First-principles data

Calculations on a (111)-oriented GdBiFe2O6 surface (No. 6) with r2SCAN meta-GGA (remark: may be polar) yield a surface energy of 1.07 J/m².